Simulation summary

Formula	Symmetry	Case	Theory	Result
PbNa₂Cl₄	#139	-	r2SCAN+rVV10	calculated least direct gap 2.99 eV
Y₃La	#221	spin-unpolarized	r²SCAN	bulk modulus 34 GPa
NbTa₂B₃S₂	#156	spin-unpolarized	r2SCAN+rVV10	energy of formation -0.91 eV/atom
CoAgF₃	#65	-	r2SCAN+U	largest atomic moment 2.53 μB; magnetisation 0.00 T; lead of parallel spins over the best other order -31.5 meV per magnetic atom
Ga₂LiNaTe₄	#38	-	HSEsol	calculated least direct gap 0.83 eV; density 4.77 g/cm³; energy above competing phases 69 meV/atom
TiFeF₇	#98	-	r2SCAN+U	energy of formation -3.12 eV/atom
Cs3RbSn4	R3m	-	HSE	calculated band gap 0.87 eV
BeIn2At4	Fddd	-	r2SCAN+rVV10	density 6.01 g/cm³; energy above competing phases 73 meV/atom
La4Sn2BrCl3	P-3m1	-	r2SCAN+rVV10	calculated band gap 0.53 eV
V₆Ge₂C	#12	-	r²SCAN	net moment 0.00 μB/atom
Lu₄O₅I₂	#115	-	HSE	calculated least direct gap 2.89 eV
A15 OsNb₃	#223	-	r²SCAN	net moment 0.00 μB/atom